Compound & Symmetry & Functional & Remark & Bulk modulus [GPa] \\
\hline
Ga₂PtRu & P4/mmm, no. 123 & hybrid DFT (HSE06) & - & 217 \\
In₂La₃ & Immm, no. 71 & BLYP & doubtful: it relaxed to a cell whose proportions differ from the given one's by over 8% & 36 \\
BiPSc₂ & P6₃/mmc, no. 194 & hybrid DFT (HSE06) & - & 82 \\
NbTa₂ & I4/mmm, no. 139 & DFT (LDA) & - & 210 \\
AlInO₃ & P2₁/m, no. 11 & MACE-MPA-0 (machine-learned potential) & - & 128 \\
AuCuAl2Te4 & I-42m & PET-OMAD-S+D3(BJ) (machine-learned potential) & - & 62 \\
Ba₂GeO₆Pb & P2₁, no. 4 & DFT (PBEsol) & - & 56 \\
Ca₂LiNTe & P4/mmm, no. 123 & PET-OMAD-S (machine-learned potential) & - & 56 \\
Ga₂LaMgNi₂ & P-3m1, no. 164 & HSEsol & - & 91 \\
Ba2SnGeO6 & P21 & DFT (PBEsol) & - & 59 \\
ScZr4Mg & Cmmm & PET-MAD-S 1.6 (machine-learned potential) & doubtful: the cell is unstable against strain in DFT & 59 \\
Br₂ClRb₃ & P-3m1, no. 164 & MACE-MPA-0 (machine-learned potential) & - & 12 \\
In4Co4BiSb3 & P-43m & hybrid DFT (HSE06) & - & 99 \\
NbWZr & Imma, no. 74 & hybrid DFT (HSE06) & - & 174 \\
AsBi₄Ga₃In₂ & R3m, no. 160 & PET-OMat-S+D3(BJ) (machine-learned potential) & - & 40 \\
ordered Mg₀.₇₅Hg₀.₂₅S & P-43m, no. 215 & MACE-MPA-0 (machine-learned potential) & - & 54 \\
LiPdSnY & F-43m, no. 216 & BEEF-vdW & - & 78 \\
IrNb₂Ti₃ & R-3m, no. 166 & hybrid DFT (HSE06) & - & 183 \\
Nb₂SbTi & Ama2, no. 40 & PET-OMat-S (machine-learned potential) & - & 140 \\
BeCdSSe & Pmm2, no. 25 & DFT (PBEsol) & - & 70 \\
AgPd₄Y & F-43m, no. 216 & hybrid DFT (HSE06) & - & 129 \\
Cu₃Mg₂P & R-3m, no. 166 & MACE-MPA-0 (machine-learned potential) & - & 88 \\
ordered ScTiSi₀.₂₅Ge₀.₇₅ & I4mm, no. 107 & PET-OMat-S (machine-learned potential) & - & 95 \\
CaCuN & P4₂/mmc, no. 131 & MACE-MPA-0 (machine-learned potential) & - & 82 \\